First-principles data

Crystal, Symmetry, Functional, Remark, Bulk modulus K [GPa]
tetragonal Ba1 Mn1 Sn1, P4/nmm, HSE06, -, 34
tetragonal Ag2 Ga2 Pd1 Pt3, I4mm, SevenNet-l3i5 (machine-learned potential), -, 160
monoclinic Bi1 Br2 Cd3 Cl1, Pm, PET-OMAD-S (machine-learned potential), -, 17
monoclinic I1 Mn1 O2 Sb1, P21/m, HSE06, not the ground state, 31
tetragonal Ni2 Y1 Zr2, I4/mmm, MACE-MPA-0 (machine-learned potential), doubtful: it relaxed to a cell whose proportions differ from the given one's by over 8%, 92
tetragonal ordered HfGeSe0.5S0.5, P4mm, PBEsol, -, 130
orthorhombic Ag1 Ga1 Sr2, Amm2, PBEsol, -, 31
tetragonal Ni2 Si2 Ti1, P4/mbm, PBEsol, -, 187
orthorhombic Cs1 Te1, Pbam, PBEsol, -, 14
orthorhombic As1 La2 Se1, Pmmn, PBEsol, -, 75
rhombohedral Br2 Sr2 Te1, R-3m, rev-vdW-DF2, -, 18
orthorhombic ordered Zr0.5Ti0.5CoSi, Imma, HSE06, -, 183